DFT results

According to LDA, AlTaO4 (Cmc21) (uniaxial [001] strain of -3%) has a calculated E_g of 2.95 eV. According to PBEsol, PdCoOSe (R3m) (uniaxial [0001] strain of -0.75%) has a cell length a of 3.113 Å, a unit cell dimension c of 19.62 Å, a D_calc of 7.873 g/cc, an average nearest-neighbour interatomic distance of 2.046 Å, a shortest Co nearest-neighbour distance of 2.014 Å and a maximum distance from Co to its first-shell neighbors of 2.234 Å. According to PBEsol, HfZrGe2O8 (I-4) (+1.5% biaxial strain in the (001) plane, other dimensions held) has a conduction-band effective mass of 0.84 m₀. At the HSE06 level, MgHg4S5 (I-4) (uniaxial [110] strain of +3%) shows a calculated E_g of 1.10 eV. According to GFN1-xTB (tight binding), SiGe (P-3m1) (+2.4% biaxial strain in the (11-20) plane) has a ΔE vs. the undeformed cell of 12.16 meV atom⁻¹ and an average in-plane normal stress (+ tensile, − compressive) of 3.420 GPa. At the PET-OMAD-S (machine-learned potential) level, LuAuSn (F-43m) (-0.8% uniaxial strain along [001]) shows a ΔE vs. the undeformed cell of 0.490 meV atom⁻¹ and a uniaxial tensile stress (negative in compression) of -0.817 GPa. According to PBE0@PBE, Cd4SeTe3 (P3m1) (+1% biaxial strain parallel to (0001)) has a calculated E_g of 1.68 eV. According to r2SCAN, L10 PdZn (P4/mmm) (+1.6% uniaxial strain along [001]) has a calculated E_g of 0.00 eV. According to SCAN, Zr3TiO8 (Amm2) (remark: doubtful) has a directional harmonic mean hole mass ⟨1/m_h*⟩⁻¹ of 1.700 m₀. At the PBEsol level, CuNiO2 (P-4m2) shows a calculated E_g of 0.00 eV. In the lab, CuNiO2 (phase not stated) shows a band gap of 2.4 eV (sol-gel film on p-Si). At the PBEsol level, Pb2AlTaO6 (P4/mmm) (+1% biaxial strain in (001), no Poisson relaxation) shows a directional harmonic mean hole mass ⟨1/m_h*⟩⁻¹ of 0.485 m₀. According to r2SCAN+D3(BJ), SnPtS4 (P3m1) has a calculated minimum direct energy gap of 1.759 eV.